DFT results

Formula  Case  Functional  Remark  Result
amorphous SiO2 with 4.1 OH per 100 Å² of surface  reaction O-[C5H13O2Si]* + Hf(NMe2)4 → O-Hf(NMe2)3* + [C5H13O2Si]NMe2 (Hf(NMe2)4 = tetrakis(dimethylamido)hafnium) at a full inhibitor layer of trimethoxy(propyl)silane (bound by Si(nPr)(OMe)3 + H* → SiC5H13O2* + CH4O; 2.8 per nm²), less one molecule per cell,, 1.45 nm² cell  rev-vdW-DF2//r2SCAN+rVV10  not checked against measurements; an unconfirmed saddle; one patch of a glass that a learned potential made; the slab has a lower form  transition-state level, with the zero of energy at the separated reactants 1.47 eV; surface reaction barrier starting from the adsorbed state 2.22 eV
the reaction Al(CH3)* → Al* + CH3* on Ru(10-11)  -  harmonic transition-state theory on RPBE//rev-vdW-DF2  -  log10 k_fwd (s⁻¹) at 200 °C 2.0; log10 k_fwd (s⁻¹) at 300 °C 3.7; log10 k_fwd (s⁻¹) at 400 °C 4.8; lg(k_rev/s⁻¹) at 300 °C, site-normalised, unit coverages 7.4
gas-phase reaction SiH(CH3)3 → Si(CH3)2 + CH4  -  transition-state theory on r2SCAN-D4//PBE0-D3(BJ) with Lindemann falloff  the same calculation in ωB97M-V missed its lab check on main-group rates  log10 of the pressure-dependent rate constant in s⁻¹ at 300 °C and 100 Pa of N2 -13.6
bare RuAl(110)  N atom (bonded to 2 C and Si, and to Ru of the surface) of intact adsorbed SiH3(NMe2), coverage 1.00 per nm²  r2SCAN on r2SCAN+rVV10 geometries  at best metastable, as a reacted form is lower  Q_Bader of N (ground state) -1.43 e; q_Bader(N) with the core hole (hole charge included) -1.30 e; core-hole-induced increase in the adsorbate's Bader electron count (overestimates CT) 0.40